Calculated properties

Formula	Symmetry	Case	Functional	Result
GeSi8C	#160	-	PET-MAD-S 1.6 (machine-learned potential)	elastic stiffness constant C44 56.45 GPa; Poisson's ratio (Hill) 0.246; calculated Vickers hardness (empirical relation) 8.901 GPa; longitudinal sound speed in the polycrystalline material 7.912 km s⁻¹; polycrystalline shear wave velocity 4.590 km s⁻¹; Debye temperature from elastic constants 574.9 K
Pb7S5Se2	#166	-	PET-OMat-S (machine-learned potential)	elastic stiffness constant C44 39.53 GPa; Poisson's ratio (Hill) 0.276; longitudinal sound speed in the polycrystalline material 3.292 km s⁻¹; polycrystalline shear wave velocity 1.831 km s⁻¹; Debye temperature from elastic constants 200.2 K
Mg3Cd2ZnS6	#115	-	PET-MAD-S 1.6 (machine-learned potential)	elastic stiffness constant C44 29.99 GPa; Poisson's ratio (Hill) 0.348; longitudinal sound speed in the polycrystalline material 5.161 km s⁻¹; polycrystalline shear wave velocity 2.489 km s⁻¹; Debye temperature from elastic constants 293.1 K
Sn3Te	I-4	-	PET-OMAD-S (machine-learned potential)	elastic stiffness constant C44 8.36 GPa; Poisson's ratio (Hill) 0.424; longitudinal sound speed in the polycrystalline material 2.729 km s⁻¹; polycrystalline shear wave velocity 0.992 km s⁻¹; Debye temperature from elastic constants 110.4 K
Fe2CoMn3Ni2	R3m	-	PET-OMat-S (machine-learned potential)	elastic stiffness constant C44 85.30 GPa; Poisson's ratio (Hill) 0.052; longitudinal sound speed in the polycrystalline material 4.809 km s⁻¹; polycrystalline shear wave velocity 3.306 km s⁻¹; Debye temperature from elastic constants 485.5 K
Ti2Co3Ag2	#160	-	SevenNet-l3i5 (machine-learned potential)	elastic stiffness constant C44 28.15 GPa; Poisson's ratio (Hill) 0.388; longitudinal sound speed in the polycrystalline material 4.312 km s⁻¹; polycrystalline shear wave velocity 1.844 km s⁻¹; Debye temperature from elastic constants 253.7 K
Hg2CdSTe2	#119	-	DFT-PBEsol	elastic stiffness constant C44 17.18 GPa; Poisson's ratio (Hill) 0.369; longitudinal sound speed in the polycrystalline material 3.003 km s⁻¹; polycrystalline shear wave velocity 1.369 km s⁻¹; Debye temperature from elastic constants 145.8 K
Sc5IrGa2	#139	lattice parameters set to Ti5IrGa2 values	MACE-MPA-0 (machine-learned potential)	elastic stiffness constant C44 58.01 GPa; Poisson's ratio (Hill) 0.400; longitudinal sound speed in the polycrystalline material 5.646 km s⁻¹; polycrystalline shear wave velocity 2.301 km s⁻¹; Debye temperature from elastic constants 308.7 K
Ta3Nb5	#155	-	MACE-MPA-0 (machine-learned potential)	elastic stiffness constant C44 47.32 GPa; Poisson's ratio (Hill) 0.392; longitudinal sound speed in the polycrystalline material 4.641 km s⁻¹; polycrystalline shear wave velocity 1.955 km s⁻¹; Debye temperature from elastic constants 247.9 K
InAl3Sb3As	#156	-	DFT-PBEsol	elastic stiffness constant C44 21.46 GPa; Poisson's ratio (Hill) 0.291; calculated Vickers hardness (empirical relation) 3.897 GPa; longitudinal sound speed in the polycrystalline material 4.376 km s⁻¹; polycrystalline shear wave velocity 2.377 km s⁻¹; Debye temperature from elastic constants 257.3 K
Bi2CF2	#164	-	rVV10	elastic stiffness constant C44 40.65 GPa; Poisson's ratio (Hill) 0.340
Ru2Ag2Co	#160	-	MACE-MPA-0 (machine-learned potential)	elastic stiffness constant C44 34.32 GPa; Poisson's ratio (Hill) 0.319; longitudinal sound speed in the polycrystalline material 4.698 km s⁻¹; polycrystalline shear wave velocity 2.422 km s⁻¹; Debye temperature from elastic constants 327.9 K